compound & symmetry & theory & remark & magnetic moment per atom [μB per atom] \\
\hline
In5As2PSe3 & Pmm2 & HSEsol & - & 0.00 \\
Al$_3$BC$_3$ & P6$_3$/mmc & HSE06+D3 & - & 0.00 \\
Ta$_3$V$_2$Si$_3$B & P6$_3$/mcm & DFT-LDA & - & 0.00 \\
VSiO$_4$ & Cmcm & r2SCAN+U & - & 0.00 \\
Zn$_4$O$_3$S & I$\bar{4}$2m & r²SCAN & - & 0.00 \\
Zn$_2$Be$_3$Si$_5$N$_{10}$ & Pc & r²SCAN & - & 0.00 \\
CsTlLa$_2$Th$_2$Ti$_2$O$_{12}$ & P4mm & r²SCAN & - & 0.00 \\
monoclinic arsenic triselenide & P2$_1$/c & r2SCAN+D4 & - & 0.00 \\
lithium gallium carbide (Li$_3$GaC$_3$) & P$\bar{3}$m1 & r2SCAN+rVV10 & - & 0.05 \\
TbRu2Si2 & I4/mmm, tetragonal & r²SCAN & 4f moments left out & 0.00 \\
yttrium lead antimonide (YPb$_2$Sb$_2$) & R$\bar{3}$m & r²SCAN & - & 0.00 \\
Nb6RhIn & Pm-3 & r²SCAN & - & 0.00 \\
sodium lithium tantalum oxide (NaLi$_2$TaO$_4$) & C2/c & r²SCAN & - & 0.00 \\
ZrTaSi$_2$AsS & P4/nmm & r²SCAN & - & 0.00 \\
lithium silver titanium oxide (LiAg$_3$Ti$_2$O$_6$) & C2/m & vdW-DF-cx & - & 0.00 \\
β-FeMoO4 & C2/m & r2SCAN+U+rVV10 & - & 0.00 \\
chromium vanadium oxide (Cr$_{11}$V$_4$O$_{24}$) & R3 & HSE & - & 0.10 \\
delafossite palladium cobaltate & - & r²SCAN & - & 0.00 \\
Pt$_7$RhO$_{15}$F & Pm & B3LYP & - & 0.00 \\
hafnium platinum boride (Hf$_{10}$Pt$_3$B$_{17}$) & Cmcm & r²SCAN & - & 0.00 \\
HgInGaSe2S2 & C2 & r²SCAN & - & 0.00 \\
Ca$_2$GaPN$_4$ & I$\bar{4}$ & r²SCAN & - & 0.00 \\
Ni4TiGe3O12 & R-3 & r²SCAN & - & 0.00 \\
strontium calcium aluminum nitride (SrCa$_2$Al$_2$N$_4$) & C2 & r²SCAN & - & 0.00 \\
Fe$_9$Ni$_{16}$Ag$_2$Hg intermetallic & P4/mmm & r²SCAN & the magnetic order is undecided & 1.39 \\
AcW4Mo2N9 & Cmcm & r²SCAN & - & 0.00 \\
lanthanum osmium boride (LaOs$_2$B$_2$) & Fddd & r2SCAN+rVV10 & - & 0.00 \\
In$_7$P$_5$Te$_3$ & R3m & r2SCAN+rVV10 & - & 0.00 \\
gold gallium tin oxide (AuGa$_{19}$Sn$_5$O$_{40}$) & Cm & r2SCANh & the magnetic order is undecided & 0.03 \\
BaCaZn$_2$Ga$_2$O$_7$ & Pc & r²SCAN & - & 0.00 \\
Bi2Te3 & P-31c & optB86b-vdW & - & 0.00 \\
HfAu3 & I4/mmm & r²SCAN & - & 0.00 \\